Calculated properties

Li3Cr2PuSe6 (space group C2/m) | r²SCAN | volume 20.3 Å³ per atom
SbH3C2O4F6 (space group Cc) | r2SCAN+rVV10 | volume 10.8 Å³ per atom
Li2CePmSe4 (space group P2/m, monoclinic) | r²SCAN | volume 25.0 Å³ per atom
BaLaPd2Zn2 (space group P-3m1, trigonal) | r²SCAN | volume 24.6 Å³ per atom